We ran GGA-PBEsol on V$_{2}$Mn in I4/mmm ((110) biaxial strain, ε$_{∥}$ = -1.5%, ε$_{⊥}$ = 0) and found that its calculated band-gap energy is 0.00 eV.

When TiPt$_{2}$Ga in P6$_{3}$/mmc is calculated with MS0, the D(E) averaged from about 0.2 eV below to about 0.2 eV above E$_{F}$ is 0.437 states/eV per atom.

We ran r²SCAN on AlB$_{2}$N$_{3}$ in P3m1 (ε$_{biax}$ = +2% in the (11-20) plane) and found that its strain energy is 12.27 meV/atom and its avg. in-plane stress (+ = tension) is 13.19 GPa.

When In2Ga5N7 in R3m is calculated with GGA-PBEsol, the Voigt–Reuss–Hill shear modulus is 80.57 GPa, the Hill Young's modulus E$_{H}$ is 208.2 GPa, the elastic stiffness constant C$_{11}$ is 293.9 GPa, the elastic stiffness constant C$_{12}$ is 105.3 GPa and the elastic stiffness constant C$_{13}$ is 87.88 GPa.